{"compound": "Si(001)-2×1 with H background coverage around the reaction site and one C surface atom at the nearest like site not bonded to that site", "system": "reaction Ge2H6(g) → GeH3* + GeH3* (dissociative adsorption) at the two atoms of one dimer (bare Si and bare Si), 2.36 nm² cell", "method": "RPBE//r²SCAN+rVV10", "remark": "r2SCAN+rVV10 missed its lab check on barriers; a lower path may exist; other bonds change too; the product isn't quite the equation's", "reverse barrier [eV]": 1.24}
{"compound": "amorphous Na2Si2O5", "system": "reaction Si-O + H2O → Si-OH + H-O of one molecule with one Si-O bond, at one 1.57 Å bond picked for a low transition state, with the attacked Si bonded to 4 O, and the leaving O to 1 Si and 3 Na at angles of 119°, 119° and 120° to the bond", "method": "r²SCAN+rVV10", "remark": "a learned potential made the glass; other bonds change too; the attacked bond doesn't fully break", "zero-point correction to the transition-state energy (relative to the free gas and the empty glass) [eV]": 0.06, "zero-point correction to the reaction energy (from the free gas and the empty glass) [eV]": 0.14}
{"compound": "bare Ru(0001)", "system": "Cl atom (in Cl3W; bonded to W) of reacted WCl5 (split into Cl3W (on Ru) and 2 × Cl (on Ru)), coverage 0.99 per nm²", "method": "r²SCAN ΔSCF on r²SCAN+rVV10 geometries", "remark": "not checked against measurements; other products may be lower", "core-level Cl 2p3/2 binding-energy shift (relative to Cl bonded to H in gaseous HCl, after adding the adsorbate-free surface's work function) [eV]": -4.55, "initial-state part of the Cl 2p3/2 shift (relative to Cl bonded to H in gaseous HCl, after adding the adsorbate-free surface's work function) [eV]": -0.59, "final-state (screening) part of the Cl 2p3/2 shift (relative to Cl bonded to H in gaseous HCl, after adding the adsorbate-free surface's work function) [eV]": -3.96}
{"compound": "thermal ALD of iridium films on Ir(111) from IrCl(CO)₃, with O₃ as the second reactant", "system": "doses: 10 Pa for 2 s then 100 Pa for 10 s, with 5 s purges", "method": "a mean-field microkinetic model on rev-vdW-DF2 (worse than guessing on published processes)", "remark": "this model missed its lab check; the model has no sink for the precursor's carbon, so any that stays limits growth; saturation is unsure, as dense layers rebuild the surface; by-products leave only because the model's crowding weakens their binding; unlimited, CVD-like growth from an endless supply of gas", "net Ir growth per cycle (300 °C) [atoms/nm²]": 46, "net Ir growth per cycle (400 °C) [atoms/nm²]": 2200}